{"formula": "hexagonal Be3AlN3", "sg": "P6_3/mmc, no. 194", "case": "compare: mixture", "xc": "BEEF-vdW against the same mixture relaxed again", "energy in BEEF-vdW above the mixture of its competing phases [meV per atom]": 82}
{"formula": "orthorhombic Zr2NiSi4SbTe", "sg": "Cmmm, no. 65", "case": "compare: mixture", "xc": "BEEF-vdW against the same mixture relaxed again", "energy in BEEF-vdW above the mixture of its competing phases [meV per atom]": 42}